Calculated properties

[HSE] tetragonal CaGe2Rh2 [No. 139], neutral germanium vacancy (V_Ge), 25-atom host supercell, chemical potentials taken from the elemental phases (remark: doubtful: it includes the strain energy of another functional's geometry): formation energy = 3.24 eV